Computed values

CdRb₂ICl₃ (Immm) / DFT (PBEsol) (remark: doubtful: the cell and its end members may not have kept one structure) / energy of mixing from Rb2CdCl4 and Rb2CdI4 in the I4/mmm structure: 51.72 meV/atom
CdRb₂I₂Cl₂ (I4/mmm) / PBE+D3(BJ) (remark: doubtful: the cell and its end members may not have kept one structure) / energy of mixing from Rb2CdCl4 and Rb2CdI4 in the I4/mmm structure: -40.71 meV/atom